Computed values

LiNa2K3TeO6 (Cc, monoclinic) by r2SCAN → spontaneous polarization P_s 12.1 μC/cm², upper-bound estimate of the polarization reversal barrier E_b 1.9 meV atom⁻¹, polar well depth ΔE per atom (upper bound) 1.9 meV atom⁻¹, upper bound on the ideal switching field 4.4 MV/cm, E_nonpolar − E_polar 1.9 meV atom⁻¹